{"formula": "Cs2CaMn2Te4", "sg": "C2/m", "case": "+2.4% (010) biaxial strain, out-of-plane dimension fixed", "xc": "PBEsol+DMFT", "max. long-lived d moment (PM state) [μ_B]": 4.803, "largest instantaneous d-shell moment m_inst [μ_B]": 4.824}
{"formula": "RuCo4NiIn2", "sg": "R-3m", "xc": "PBEsol+DMFT", "max. long-lived d moment (PM state) [μ_B]": 1.010, "largest instantaneous d-shell moment m_inst [μ_B]": 1.656, "quasi-particle mass in units of the bare band mass": 2.919}
{"formula": "MnNiZn6", "sg": "I4/mmm", "case": "at 3 GPa", "xc": "PBEsol+DMFT", "max. long-lived d moment (PM state) [μ_B]": 2.029, "largest instantaneous d-shell moment m_inst [μ_B]": 2.616}
{"formula": "LuNiPb", "sg": "P63mc", "xc": "PBEsol+DMFT", "max. long-lived d moment (PM state) [μ_B]": 0.127, "largest instantaneous d-shell moment m_inst [μ_B]": 0.997, "quasi-particle mass in units of the bare band mass": 1.290}
{"formula": "Mn5Pt", "sg": "Cmmm", "case": "+2.25% shear strain between [001] and [100]", "xc": "PBEsol+DMFT", "max. long-lived d moment (PM state) [μ_B]": 1.995, "largest instantaneous d-shell moment m_inst [μ_B]": 2.741, "quasi-particle mass in units of the bare band mass": 3.189}
{"formula": "SrBiFeNbO6", "sg": "R3", "case": "-2.25% (0001) biaxial strain, out-of-plane dimension fixed", "xc": "PBEsol+DMFT", "max. long-lived d moment (PM state) [μ_B]": 3.801, "largest instantaneous d-shell moment m_inst [μ_B]": 3.832}
{"formula": "Hf3NbZn8", "sg": "P3m1", "xc": "PBEsol+DMFT", "max. long-lived d moment (PM state) [μ_B]": 0.418, "largest instantaneous d-shell moment m_inst [μ_B]": 1.836, "quasi-particle mass in units of the bare band mass": 1.068}
{"formula": "Ta6FeP2", "sg": "P-62m", "case": "+3.38% shear strain between [1-100] and [11-20]", "xc": "PBEsol+DMFT", "max. long-lived d moment (PM state) [μ_B]": 0.192, "largest instantaneous d-shell moment m_inst [μ_B]": 1.732, "quasi-particle mass in units of the bare band mass": 1.062}
{"formula": "NbRuCo4", "sg": "F-43m", "case": "(111) biaxial strain, ε = +0.75%", "xc": "PBEsol+DMFT", "max. long-lived d moment (PM state) [μ_B]": 0.546, "largest instantaneous d-shell moment m_inst [μ_B]": 1.741, "quasi-particle mass in units of the bare band mass": 1.706}
{"formula": "NbW3S3Se5", "sg": "P3m1", "case": "(0001) biaxial strain, ε = -2%", "xc": "PBEsol+DMFT", "max. long-lived d moment (PM state) [μ_B]": 0.197, "largest instantaneous d-shell moment m_inst [μ_B]": 1.689, "quasi-particle mass in units of the bare band mass": 1.096}
{"formula": "MgMnCo2", "sg": "R-3m", "case": "on the lattice of MgMnRh2", "xc": "PBEsol+DMFT", "max. long-lived d moment (PM state) [μ_B]": 3.459, "largest instantaneous d-shell moment m_inst [μ_B]": 3.630}
{"formula": "CrIr3", "sg": "P63/mmc", "case": "uniaxial [0001] strain of +2.25%", "xc": "PBEsol+DMFT", "max. long-lived d moment (PM state) [μ_B]": 0.472, "largest instantaneous d-shell moment m_inst [μ_B]": 2.092, "quasi-particle mass in units of the bare band mass": 1.249}
{"formula": "Nb2SSeTe2", "sg": "P3m1", "case": "P3m1 atomic arrangement with 8% mixed pairs", "xc": "PBEsol+DMFT", "max. long-lived d moment (PM state) [μ_B]": 0.275, "largest instantaneous d-shell moment m_inst [μ_B]": 1.735, "quasi-particle mass in units of the bare band mass": 1.165}
{"formula": "Fe8Pt6CoPd", "sg": "P-1", "case": "at 20 GPa", "xc": "PBEsol+DMFT", "max. long-lived d moment (PM state) [μ_B]": 2.457, "largest instantaneous d-shell moment m_inst [μ_B]": 2.731}
{"formula": "Mn2Co3Si", "sg": "Cmmm", "case": "+3% (001) biaxial strain, out-of-plane dimension fixed", "xc": "PBEsol+DMFT", "max. long-lived d moment (PM state) [μ_B]": 3.556, "largest instantaneous d-shell moment m_inst [μ_B]": 3.714}
{"formula": "WMo2Ni", "sg": "R-3m", "xc": "PBEsol+DMFT", "max. long-lived d moment (PM state) [μ_B]": 0.107, "largest instantaneous d-shell moment m_inst [μ_B]": 1.766, "quasi-particle mass in units of the bare band mass": 1.180}